Simulation summary

crystal  system  theory  remark  segregation energy at the most favourable site relative to the corresponding bulk NiAl site, negative if bound [eV]
Ti_Ni substitution at the Σ3 (111)[1$\bar{1}$0] STGB in CsCl-type NiAl  solute coverage 1.76 atoms/nm²  DFT-PBEsol  not checked against measurements  -0.69